Calculated properties

Calculations on Na2AuBi (space group Cmcm) (temperature: 600, bands: hse06, carriers: electrons, doping: 19) with strained cells' levels (r2SCAN, without spin-orbit coupling) yield an electron deformation potential of 1.9 eV.
With strained cells' levels (r2SCAN, without spin-orbit coupling), we obtain for vanadium pentoxide (space group C2/m) an electron deformation potential of 1.4 eV.
With strained cells' levels (r2SCAN, without spin-orbit coupling), we obtain for TlBiS4 (space group Ibca) (temperature: 900, bands: hse06, carriers: electrons, doping: 19) an electron deformation potential of 3.3 eV.
Calculations on indium sulfide (space group Fddd) (temperature: 300, bands: hse06, carriers: electrons, doping: 19) with strained cells' levels (r2SCAN, without spin-orbit coupling) yield an electron deformation potential of 0.7 eV.
Calculations on NaBiSe2 (space group Fd-3m) (temperature: 600, bands: hse06, carriers: electrons, doping: 19) with strained cells' levels (r2SCAN, without spin-orbit coupling) yield an electron deformation potential of 2.1 eV.
With strained cells' levels (r2SCAN, without spin-orbit coupling), we obtain for platinum(II) iodide (space group Pnnm) (temperature: 600, bands: hse06, carriers: electrons, doping: 19) an electron deformation potential of 0.5 eV.
Calculations on ordered AgGa0.5Al0.5Te2 (space group I-4) (temperature: 600, bands: hse06, carriers: electrons, doping: 19) with strained cells' levels (r2SCAN, without spin-orbit coupling) yield an electron deformation potential of 6.0 eV.
Calculations on CsAlSb4 (space group Pnma) (temperature: 600, bands: hse06, carriers: electrons, doping: 19) with strained cells' levels (r2SCAN, without spin-orbit coupling) yield an electron deformation potential of 3.9 eV.
With strained cells' levels (r2SCAN, without spin-orbit coupling), we obtain for ordered CdAs0.5P0.5 (space group P2_1/c) (temperature: 900, bands: hse06, carriers: electrons, doping: 19) an electron deformation potential of 2.8 eV.
With strained cells' levels (r2SCAN, without spin-orbit coupling), we obtain for Ag2CdNiO4 (space group P2/c) (temperature: 600, bands: hse06, carriers: electrons, doping: 19) an electron deformation potential of 2.3 eV.
Calculations on In4Se5 (space group C2) (temperature: 600, bands: hse06, carriers: electrons, doping: 19) with strained cells' levels (r2SCAN, without spin-orbit coupling) yield an electron deformation potential of 2.4 eV.
Calculations on α-titanium nitride bromide (temperature: 300, bands: hse06, carriers: electrons, doping: 19) with strained cells' levels (r2SCAN, without spin-orbit coupling) yield an electron deformation potential of 2.2 eV.
Calculations on SiTe2 (space group I-42d) (temperature: 900, bands: hse06, carriers: electrons, doping: 19) with strained cells' levels (r2SCAN, without spin-orbit coupling) yield an electron deformation potential of 1.0 eV.
With strained cells' levels (r2SCAN, without spin-orbit coupling), we obtain for Ag2PdO3 (space group R3c) (temperature: 900, bands: hse06, carriers: electrons, doping: 19) an electron deformation potential of 4.0 eV.
Calculations on SbTe2 (space group C2/m) (temperature: 900, bands: hse06, carriers: electrons, doping: 19) with strained cells' levels (r2SCAN, without spin-orbit coupling) yield an electron deformation potential of 1.9 eV.
With strained cells' levels (r2SCAN, without spin-orbit coupling), we obtain for ordered Hg0.5Zn0.5Se (space group Pna2_1) (temperature: 600, bands: hse06, carriers: electrons, doping: 19) an electron deformation potential of 5.2 eV.